Calculated properties

tungsten carbide (P-6m2), suspended (0001)-oriented film, 1.28 nm in thickness,, ordered array of 6.8 oxygen adatoms per nm² on the upper face of 9 atomic layers ending in tungsten on both sides by r2SCAN meta-GGA → height of O above the film's highest atom 1.20 Å, shortest distance from adsorbed O to W 2.04 Å